{"formula": "K1 P3 Zn4(10-11)", "sg": "R-3m, rhombohedral", "xc": "r²SCAN", "E_surf [J m-2]": 0.49}
{"formula": "Fe1 O6 Y3(221)", "sg": "Cmc21, orthorhombic", "xc": "r²SCAN", "remark": "may be polar", "E_surf [J m-2]": 1.17}
{"formula": "sulphur(11-20)", "sg": "P3221, trigonal", "xc": "r2SCAN+rVV10", "E_surf [J m-2]": 0.15}
{"formula": "ScNbFeAl3", "sg": "Cm", "case": "(11-1) surface", "xc": "r²SCAN", "E_surf [J m-2]": 1.79}
{"formula": "ordered ZnSnSb1.5As0.5(100)", "sg": "C2, monoclinic", "xc": "r2SCAN+rVV10", "E_surf [J m-2]": 0.69}
{"formula": "Ca3 Se5 Sn2(110)", "sg": "I4/mmm, tetragonal", "xc": "r2SCAN+rVV10", "E_surf [J m-2]": 0.45}
{"formula": "Ga3 Si5 Te8 Zr8(001)", "sg": "P-4m2, tetragonal", "xc": "PBEsol", "E_surf [J m-2]": 0.32}
{"formula": "O5 Ru2(20-1)", "sg": "C2/c, monoclinic", "xc": "r²SCAN", "E_surf [J m-2]": 1.09}
{"formula": "BeSiP2", "sg": "I-42d", "case": "(211) surface", "xc": "r²SCAN", "E_surf [J m-2]": 1.28}
{"formula": "Mn3B", "sg": "Cmcm", "case": "(112) surface", "xc": "r²SCAN", "E_surf [J m-2]": 2.29}
{"formula": "Ag2 Se4 Si1 Zn1(103)", "sg": "I-4, tetragonal", "xc": "r2SCAN+rVV10", "E_surf [J m-2]": 0.56}
{"formula": "Zr2VSi2", "sg": "P4/mbm", "case": "(111) surface", "xc": "r²SCAN", "E_surf [J m-2]": 2.12}